Calculated properties

At the harmonic transition-state theory on RPBE//rev-vdW-DF2 level, the surface reaction Si₂H₆(ad) → SiH₃SiH₂(ad) + H(ad) on the Si termination of C54-TiSi₂(111) in the presence of 8.8 preadsorbed Br atoms per nm² (periodic surface cell of 1.36 square nanometres) (remark: the surface itself rearranges; the layer has a lower arrangement that the search missed; the search may have missed a lower arrangement of the layer; may include a further rebuilding of the surface; the layer is metastable; the reactant is unbound in this method, so this means little) shows a base-10 logarithm of the forward reaction rate constant in s⁻¹ at 200 °C of -10.9, a base-10 logarithm of the forward reaction rate constant in s⁻¹ at 300 °C of -7.0 and a base-10 logarithm of the forward reaction rate constant in s⁻¹ at 400 °C of -4.2. At the harmonic transition-state theory on r²SCAN+rVV10//rev-vdW-DF2 level, the reaction Ti(C2H4)Br3* → TiBr3* + C2H4* on Al-terminated γ-TiAl(110) (remark: the same calculation in rev-vdW-DF2 missed its lab check on barriers; the slab's lower magnetic state isn't used) shows a base-10 logarithm of the forward reaction rate constant in s⁻¹ at 200 °C of 6.4, a base-10 logarithm of the forward reaction rate constant in s⁻¹ at 300 °C of 7.6 and a base-10 logarithm of the forward reaction rate constant in s⁻¹ at 400 °C of 8.5. At the transition-state theory on optB88-vdW//r²SCAN+rVV10 level, the reaction O-H* + Ru(EtCp)2 → O-Ru(EtCp)* + EtCpH (Ru(EtCp)2 = bis(ethylcyclopentadienyl)ruthenium) at a full inhibitor layer of HCOOH (bound by HCOOH + OH* → CHO2* + H2O; 1.4 per nm²), less one molecule per cell, on model SiOCH: methylated a-SiO₂, 2.8 Si-CH₃ nm⁻², 1.4 OH nm⁻² (1.45 nm² supercell, gas pressure 10 Pa) (remark: not checked against measurements; one patch of a glass that a learned potential made; the slab may have a lower form; with estimated vibrations) shows an E_a(from adsorbed state, 250 °C) in the Arrhenius rate law of 2.19 eV, a decadic logarithm of the rate coefficient in s⁻¹ for reaction out of the adsorbed state at 250 °C of -7.9, a log10(k_−1/s⁻¹) for the reverse step at 250 °C of 7.5, an Arrhenius-form activation energy for release of the gaseous product from the surface at 250 °C of 1.35 eV, a log10[k_des(product) (s⁻¹)] at 250 °C of 6.3 and a base-10 logarithm of the reactive sticking coefficient, 250 °C of -20.1. According to r2SCAN meta-GGA, an O atom (neighbours Ga at 1.85 Å (which has 4 O), Zn at 2.01 Å (4 O), Zn at 2.01 Å (5 O), Zn at 2.03 Å (4 O)) in amorphous In-Ga-Zn-O (In:Ga:Zn = 1:1:4) (defect-free, melt-quenched sample 4) (remark: not checked against measurements; a learned potential made the glass) has an initial-state O 1s core-level binding energy shift relative to the O average in the defect-free film of 0.44 eV. At the PBEsol + Boltzmann transport with a constant relaxation time level, V₈N (P4₂/mnm, no. 136) (r2SCAN-relaxed structure) (remark: the same calculation in r2SCAN missed its lab check on Hall coefficients for a constant mean free path; so anisotropic that a polycrystal's value can lie far from the mean) shows an initial slope dρ_H/dB of the ordinary Hall resistivity for B ∥ a at 295 K (negative if electron-like) of 0.761 ×10⁻¹⁰ m³/C, a low-field ordinary Hall coefficient R_H at 295 K for B ∥ c of 3.85 ×10⁻¹⁰ m³/C and a direction-averaged ordinary low-field Hall coefficient R_H at 295 K (negative for electrons) of 1.79 ×10⁻¹⁰ m³/C. At the rev-vdW-DF2 level, CCHCH₂CCCH₂CHC adsorbed on the Rh(211) surface shows a net atoms-in-molecules (AIM) charge of the adsorbate of -1.02 e, a work function change upon adsorption at one adsorbate per 1.07 nm² of -0.65 eV and a maximum harmonic vibrational wavenumber of the adsorbate of 2971 cm^-1. According to optB88-vdW//rev-vdW-DF2, the surface reaction BCl_ads + H_ads → HCl_ads + B_ads on Mo(110) (remark: not checked against measurements) has a ΔE_r (each adsorbed species calculated separately) of 1.78 eV. At the transition-state theory on r²SCAN+rVV10 level, H2 adsorbed on a full inhibitor layer of HCOOH (bound by HCOOH + NH2* → CHO2* + NH3; 4.3 per nm²) on amorphous Si₃N₄, surface groups: 4.3 NH₂/nm² + 4.3 NH/nm² (1.16 nm² supercell, gas pressure 10 Pa) (remark: this method missed its lab check on layers' densities and losses; one patch of a glass that a learned potential made; the slab has a lower form) shows a log10 θ_mol,eq (fractional, non-reactive) at 250 °C of -7.8. At the DFT-LDA level, Hf/C co-substituted wurtzite Al₀.₇₅Sc₀.₂₅N (4.17% of cation sites Hf, 4.17% of anion sites C) (relaxed lattice parameters and positions (zero stress), one Al₃₄Sc₁₂Hf₂C₂N₄₆ SQS, no configurational averaging) (remark: the same calculation in r2SCAN+rVV10 missed its lab check) shows an electronic dielectric constant in the basal plane of 5.39 and a high-frequency dielectric constant parallel to the c axis of 5.81. At the r2SCAN meta-GGA level, the (010) surface of HfO₂ (P2₁/c, no. 14) (baddeleyite structure, axes a < b < c, β = 100°, 15.5 Å slab, relaxed in the 1×1 cell, cut between atomic planes 0.08 Å apart, with O outermost on both sides, for the Hf atom 1.06 Å below the outermost atom) (remark: may depend on the slab's thickness; the slab may have begun to change phase, so it may depend on the thickness) shows an outward displacement relative to the bulk-terminated position, lower of 2 distinct values of -0.39 Å, an outward displacement from the bulk site (the higher of its 2 distinct values) of 0.05 Å, a lateral displacement from the bulk site (the lower of its 2 distinct values) of 0.17 Å, a lateral displacement from the bulk site (the higher of its 2 distinct values) of 0.37 Å, a Bader atomic charge (minimum of 2 unique values) of 2.60 e and a Bader charge (higher of 2 distinct values) of 2.62 e. At the ωB97M-V/C-PCM//B3LYP-D4 level, the aqueous cleavage of the Si-O bond of SiF2-O in the ring SiF2O(SiH2O) (a cluster model of strained SiO2) by water (3 further explicit waters, in pure water, associative path) (remark: this method missed its lab check; in ωB97M-V/SMD it lies below a neighboring minimum, so is no barrier from that side) shows a ΔG‡(TS2, H transfer) measured from the separated reactants at 25 °C of -28.4 kJ/mol and a ΔG‡ for Si-O cleavage with H transfer via TS3 measured from the separated reactants at 25 °C of -36.2 kJ/mol. At the rev-vdW-DF2 level, the reaction AlH(Me-amd)* → AlH* + Me-amd* on Al-terminated RuAl(100) (Me-amd: N,N'-dimethylacetamidinate) shows a d(Al–N) at the transition state for the bond being cleaved of 3.14 Å, an imaginary frequency of the transition state (magnitude, rigid slab) of 36 cm^-1, a net atomic Bader charges summed over the adsorbate in the transition state of -1.51 e and an E_ZPE(TS) − E_ZPE(IS) of -0.02 eV.